DFT results

r2SCANh gives tetragonal TiZn2O4 a net magnetization of 0.00 μB per atom.